{"compound": "transfer of one acetylacetonate ligand from adsorbed Ru(acac)3 to the Ru(0001) surface to leave adsorbed Ru(acac)2", "system": "acac: acetylacetonate", "method": "harmonic transition-state theory on optB88-vdW//rev-vdW-DF2", "remark": "the same calculation in rev-vdW-DF2 missed its lab check on barriers; an adsorbed state has a lower form, perhaps behind a barrier; DFT didn't follow the whole path", "log10 of the forward rate constant in s⁻¹ (200 °C)": 9.9, "log10 of the forward rate constant in s⁻¹ (300 °C)": 10.4, "log10 of the forward rate constant in s⁻¹ (400 °C)": 10.7}